Simulation summary

Q: What does r2SCAN give for a two-dimensional structure of HfSnS4 (hafnium tin sulfide)?
A: The ionisation energy is 6.87 eV.

Task: estimate the LDA result for a two-dimensional structure of HfSe2 (hafnium selenide) (in-plane uniaxial ε = +1.6%, ⊥ shortest lattice translation).
Answer: ionisation energy 5.58 eV

Task: estimate the HSE06 result for a sheet of WMoS4.
Answer: ionisation energy 6.25 eV

Task: estimate the PBE0@PBE result for a two-dimensional structure of Hf3S4Se2 (in-plane uniaxial ε = +0.5%, ⊥ shortest lattice translation).
Answer: ionisation energy 6.81 eV

Task: estimate the PBE result for a sheet of VS2 (+1.5% uniaxial strain along a shortest lattice vector).
Answer: ionisation energy 5.86 eV

Task: estimate the PW91 result for a sheet of CdI2.
Answer: ionisation energy 6.45 eV

Task: estimate the PBE result for a two-dimensional structure of MgO (magnesium oxide).
Answer: ionisation energy 4.93 eV

Q: What does HSE06 give for a two-dimensional structure of MoS2 (molybdenum sulfide) (uniaxially strained by +3% along a shortest lattice vector, transverse dimensions unchanged)?
A: The ionisation energy is 6.31 eV.

Task: estimate the PBE result for a two-dimensional structure of Bi2Te3 (bismuth telluride).
Answer: ionisation energy 5.44 eV

Task: estimate the PBE+D3 result for a sheet of InS (+1.6% biaxial strain in its plane).
Answer: ionisation energy 6.18 eV

Task: estimate the PBE result for a two-dimensional structure of ordered W0.5Mo0.5O3 (in-plane uniaxial ε = -2%, ⊥ shortest lattice translation) (remark: doubtful).
Answer: ionisation energy 8.62 eV

Task: estimate the AM05 result for a two-dimensional structure of CuSbBr4.
Answer: ionisation energy 4.70 eV

Q: What does r2SCAN give for a two-dimensional structure of GaTe (gallium telluride)?
A: The ionisation energy is 5.51 eV.

Task: estimate the SCAN result for a two-dimensional structure of ordered In0.5Ga0.5Se (remark: doubtful: the cell isn't fully relaxed).
Answer: ionisation energy 6.27 eV

Q: What does r2SCAN give for a two-dimensional structure of P2Se3?
A: The ionisation energy is 5.62 eV.

Task: estimate the PBE result for a two-dimensional structure of PbCl2 (lead chloride).
Answer: ionisation energy 7.36 eV

Q: What does PBEsol give for a two-dimensional structure of ordered PbS0.5Se0.5 (uniaxially strained by +2% along a shortest lattice vector) (remark: doubtful)?
A: The ionisation energy is 4.38 eV.

Q: What does LDA give for a two-dimensional structure of HfSeTe (remark: doubtful)?
A: The ionisation energy is 5.65 eV.

Q: What does optB88-vdW give for a sheet of HfZrS2Se2 (remark: doubtful)?
A: The ionisation energy is 6.10 eV.

Q: What does HSE06@PBE give for a sheet of Bi2S3 (on the lattice of Bi2Se3)?
A: The ionisation energy is 6.97 eV.

Task: estimate the HSE06 result for a two-dimensional structure of ordered SnSe1.5S0.5.
Answer: ionisation energy 6.70 eV

Q: What does RPBE give for a two-dimensional structure of GeSb2Te4 (uniaxially strained by +2% along a shortest lattice vector, transverse dimensions unchanged)?
A: The ionisation energy is 4.69 eV.

Q: What does PBE give for a two-dimensional structure of WSeTe (strained +1% along both in-plane axes) (remark: doubtful)?
A: The ionisation energy is 4.59 eV.

Q: What does LDA give for a two-dimensional structure of ordered MoS0.5Se1.5 (remark: doubtful)?
A: The ionisation energy is 5.55 eV.

Task: estimate the HSE06@PBE result for a two-dimensional structure of WTe2 (tungsten telluride) (in-plane uniaxial ε = +1.6%, ⊥ shortest lattice translation).
Answer: ionisation energy 4.79 eV

Q: What does r2SCAN give for a sheet of As6SSe4Te4 (remark: doubtful)?
A: The ionisation energy is 5.41 eV.

Q: What does PBEsol give for a two-dimensional structure of HfW2S3Se3 (strained +0.5% along both in-plane axes) (remark: doubtful)?
A: The ionisation energy is 5.68 eV.

Q: What does PBEsol+D3(BJ) give for a two-dimensional structure of SnS2 (tin sulfide) (strained +4.5% along both in-plane axes)?
A: The ionisation energy is 6.93 eV.

Task: estimate the LDA result for a two-dimensional structure of GaP (gallium phosphide).
Answer: ionisation energy 5.55 eV

Q: What does PBEsol give for a sheet of GeSe?
A: The ionisation energy is 4.27 eV.

Task: estimate the HSE06 result for a sheet of HfTiS6 (-2% biaxial strain in its plane) (remark: doubtful).
Answer: ionisation energy 6.07 eV

Q: What does PBE give for a two-dimensional structure of ordered SnSe0.5Te0.5?
A: The ionisation energy is 3.97 eV.